{"formula": "As4GeZn2", "sg": "Pnma, #62", "xc": "r2SCAN meta-GGA", "nearest-neighbour As–As distance [angstrom]": 2.44, "minimum germanium–arsenic bond distance d_min [angstrom]": 2.44, "minimum zinc–arsenic bond distance d_min [angstrom]": 2.48}
{"formula": "K4P2O6·4H2O", "sg": "Cc, #9", "xc": "r2SCAN meta-GGA", "valence-band separation Ev1 − Ev2 [eV]": 0.00}
{"formula": "Bi2Fr4Hg", "sg": "R-3m, #166", "xc": "r2SCAN+rVV10", "electron effective mass mn* (density of states) [m₀]": 0.21, "Nc at room temperature [cm^-3]": 2.3e+18, "energy separation to the next conduction band [eV]": 1.30, "effective mass of holes [m₀]": 1.0, "valence-band density-of-states effective mass [m₀]": 2.2, "valence-band effective DOS at room temperature [cm^-3]": 8.2e+19}
{"formula": "BaCuMgTe3", "sg": "Cmcm, #63", "xc": "r2SCAN+rVV10", "ε2 at 3 eV excluding the intraband (Drude) term": 1.8, "ε2 at 5 eV excluding the intraband (Drude) term": 10}